Formula & System & Method & Remark & Reacting Si-N distance at the transition state [Å] & Reacting Zr-O distance at the transition state [Å] & Reacting Si-O distance at the transition state [Å] & Reacting Zr-N distance at the transition state [Å] \\
\hline
a-SiO$_{2}$ slab with 4.1 surface OH per nm² & reaction O-[C4H12NSi]* + Zr(NMe2)4 → O-Zr(NMe2)3* + [C4H12NSi]NMe2 (Zr(NMe2)4 = tetrakis(dimethylamido)zirconium) at a full inhibitor layer of bis(dimethylamino)dimethylsilane (bound by SiMe2(NMe2)2 + H* → SiC4H12N* + C2H7N; 2.1 per nm²), less one molecule per cell,, 1.45 nm² cell & r2SCAN+rVV10 & one patch of a glass that a learned potential made; the reference layer relaxed to a lower form; the slab has a lower form & 2.30 & 3.03 & 1.74 & 2.24 \\